First-principles data

| Crystal | Space group | Theory | Result |
|---|---|---|---|
| tetragonal Sc2Cs2Sb2S | I4/mmm, tetragonal | r²SCAN+rVV10 | number of 5p electrons per cesium atom in filled states 6.0; occupied Cs 5p band center relative to the Fermi level -9.75 eV; number of 3d electrons per scandium atom in filled states 1.7; occupied Sc 3d band center relative to the Fermi level -2.68 eV; number of 5s electrons per antimony atom in filled states 1.7; occupied Sb 5s band center relative to the Fermi level -8.49 eV |
| monoclinic MnZrF6·5H2O | C2, monoclinic | r²SCAN+U+rVV10 | number of 1s electrons per hydrogen atom in filled states 0.3; normalized first moment of the occupied H 1s projected density of states about the VBM -7.90 eV; number of 2p electrons per fluorine atom in filled states 5.6; normalized first moment of the occupied F 2p projected density of states about the VBM -4.17 eV |
| orthorhombic CoY6As2 | Imm2, orthorhombic | r²SCAN | number of 4p electrons per arsenic atom in filled states 4.0; occupied As 4p band center relative to the Fermi level -3.32 eV |
| triclinic Ti3Ga8Sr3O20 | P-1, triclinic | r²SCAN+U | number of 2p electrons per oxygen atom in filled states 5.0; normalized first moment of the occupied O 2p projected density of states about the VBM -4.94 eV |
| rhombohedral BaNi2P2O8 | R-3, rhombohedral | r²SCAN+U | number of 5p electrons per barium atom in filled states 6.0; normalized first moment of the occupied Ba 5p projected density of states about the VBM -10.31 eV; number of 3d electrons per nickel atom in filled states 8.2; normalized first moment of the occupied Ni 3d projected density of states about the VBM -2.42 eV; number of 3p electrons per phosphorus atom in filled states 1.1; normalized first moment of the occupied P 3p projected density of states about the VBM -5.17 eV |
| orthorhombic SrNi2FeP3O12 | Imma, orthorhombic | r²SCAN+U | number of 3d electrons per nickel atom in filled states 8.2; normalized first moment of the occupied Ni 3d projected density of states about the VBM -2.40 eV; number of 3d electrons per iron atom in filled states 5.6; normalized first moment of the occupied Fe 3d projected density of states about the VBM -6.01 eV; number of 3p electrons per phosphorus atom in filled states 1.0; normalized first moment of the occupied P 3p projected density of states about the VBM -5.43 eV |
| orthorhombic IrCuSiS4 | Imma, orthorhombic | r²SCAN | number of 3d electrons per copper atom in filled states 9.7; normalized first moment of the occupied Cu 3d projected density of states about the VBM -1.84 eV; number of 3p electrons per silicon atom in filled states 2.2; number of 5d electrons per iridium atom in filled states 7.6; normalized first moment of the occupied Ir 5d projected density of states about the VBM -2.88 eV; number of 3p electrons per sulfur atom in filled states 4.5 |
| LiPr2(CN2)2F3 | C2/c | r²SCAN | number of 5d electrons per praseodymium atom in filled states 1.2; normalized first moment of the occupied Pr 5d projected density of states about the VBM -4.09 eV; number of 2p electrons per carbon atom in filled states 1.9; normalized first moment of the occupied C 2p projected density of states about the VBM -4.47 eV; number of 2p electrons per nitrogen atom in filled states 3.9; normalized first moment of the occupied N 2p projected density of states about the VBM -2.79 eV |